Computed values

Calculations on Cu6GaGe (P-6m2, no. 187) (constrained to the Cu6SnGe lattice) with PBEsol yield a phonon-limited basal-plane resistivity at 300 K of 10.05 μΩ-cm, a phonon resistivity ρph parallel to c at T = 300 K of 8.104 μΩ-cm, an e-ph coupling constant of 0.392 and a 300 K electron mean free path of 9.948 nm.
Calculations on MgLu3C (Pm-3m, no. 221) with r2SCAN-L yield a theoretical Eg of 0.00 eV.
Calculations on Ga4NP2Sb (Pmm2) with LDA yield a ΔEf of -0.20 eV per atom.
Calculations on Y2W2S9 (P-1) with r²SCAN yield a conduction-band effective mass of 0.66 mₑ.